DFT results

PBE0-D4//rev-vdW-DF2 gives solid AsI3 (molecular crystal, space group R-3, 2 formula units per primitive cell) (remark: the same calculation in rev-vdW-DF2 missed its lab check on differences between like compounds; melting and decomposition are ignored; the crystal's bond lengths may be wrong, to judge by measurements; the molecule's bonding changes as it leaves the crystal; the crystal's vibrations may need more k-points) a log10 of the vapor pressure in Pa (25 °C) of -2.6, a log10 of the vapor pressure in Pa (150 °C) of 2.5, a log10 of the vapor pressure in Pa (200 °C) of 3.7, a log10 of the vapor pressure in Pa (250 °C) of 4.7 and a sublimation temperature at a vapor pressure of 1 Torr of 411 K.
optB88-vdW//rev-vdW-DF2 gives CCHCHCHC(ads) → CHCHCHC(ads) + C(ads) on Ru(0001) (remark: not checked against measurements) a reaction energy (each species adsorbed separately) of 0.41 eV.
HSE06 (relaxed in HSE06) gives one excess H2O in molecular or dissociated (2 OH) form in a-InGaZnO (In/Ga/Zn = 1/2/1) (at a site beside a void where it rests at charge 0 as two hydroxyls, with O bonded to Ga at 2.06 Å, In at 2.19 Å, In at 2.39 Å, and O bonded to Ga at 1.90 Å, Zn at 2.20 Å, Zn at 2.32 Å, Fermi level at the conduction band minimum, against water vapour) (remark: a learned potential made the glass; not checked against measurements, and a related check on crystals missed; without dispersion; one site in one model; includes a lasting rearrangement of the glass) a formation energy (charge 0) of -0.93 eV.
HSE06 ΔSCF on r2SCAN+rVV10 geometries gives a C atom (in C5H7O2; bonded to H and 2 C) of reacted acetylacetone (enol) (split into C5H7O2 (on Hf) and H (on O)) on hydroxylated monoclinic HfO2(001) surface (7.6 bridging OH/nm²) (areal coverage of 0.95 per square nanometer) (remark: not checked against measurements; other products may be lower) a core-level C 1s binding-energy shift (relative to C bonded to H and 2 C in gaseous Hacac) of -1.07 eV.
r²SCAN gives the 12 O atoms (those within 4 Å of the defect) at an O vacancy (charge 0; the missing O was bonded to 1 Ga and 2 Zn; nearest metals Zn at 1.5 Å, Ga at 1.6 Å, Zn at 1.8 Å, Zn at 3.4 Å and In at 3.6 Å) in amorphous In-Ga-Zn oxide (In:Ga:Zn = 1:1:4) (remark: not checked against measurements; a learned potential made the glass) a mean initial-state O 1s binding-energy shift (relative to the same atoms without the defect) of -0.02 eV.
transition-state theory with Eckart tunneling on PBE0-D3(BJ)//ωB97X-D3(BJ) predicts that the gas-phase reaction CoCp(CO) + SiF(OH)(OSiH3)2 → CoH(OSiF(OSiH3)2)Cp(CO) (second reactant: a molecular model of a silanol beside a fluoride; surface modeled: silica) (remark: not checked against measurements; needs a change of spin, so may be far slower) has a log10 of the rate constant in cm³ molecule⁻¹ s⁻¹ (100 °C, singlet path, high-pressure limit) of -30.3, a log10 of the rate constant in cm³ molecule⁻¹ s⁻¹ (200 °C, singlet path, high-pressure limit) of -27.8, a log10 of the rate constant in cm³ molecule⁻¹ s⁻¹ (300 °C, singlet path, high-pressure limit) of -26.1 and a log10 of the rate constant in cm³ molecule⁻¹ s⁻¹ (400 °C, singlet path, high-pressure limit) of -24.8.
transition-state theory on optB88-vdW//r2SCAN+rVV10 gives the reaction Hf(OtBu)4 → Hf(OtBu)3* + OtBu* (Hf(OtBu)4 = tetrakis(tert-butoxo)hafnium) on model native oxide of Mo: a-MoO3, 4.1 OH nm⁻² (supercell area 1.46 nm², p_gas = 10 Pa) (remark: r2SCAN+rVV10 missed its lab check on sticking probabilities; crowded by its periodic images; from a constrained structure, not a true saddle; one patch of a glass that a learned potential made; the product can fall back, so it assumes a further step that takes 1 s; with estimated vibrations) a log10 of the net rate per site in s⁻¹, ignoring competing reactions (150 °C) of 4.1, a log10 of the net rate per site in s⁻¹, ignoring competing reactions (250 °C) of 2.8, a log10 of the net rate per site in s⁻¹, ignoring competing reactions (350 °C) of -0.5 and a log10 of the net rate per site in s⁻¹, ignoring competing reactions (450 °C) of -2.8.
r2SCAN ΔSCF on r2SCAN+rVV10 geometries predicts that an N atom (in C3H10AlN; bonded to 3 C and Al) of reacted AlH3(NMe3) (split into C3H11AlN (on Co and Si) and H (on Co)) on adsorbate-free CoSi2(111) cut to expose an intact Si-Co-Si sandwich layer (areal coverage of 0.91 per square nanometer) (remark: not checked against measurements; other products may be lower) has an initial-state part of the N 1s shift (relative to N bonded to 3 C and Al in gaseous AlH3(NMe3), after adding the adsorbate-free surface's work function) of 1.83 eV.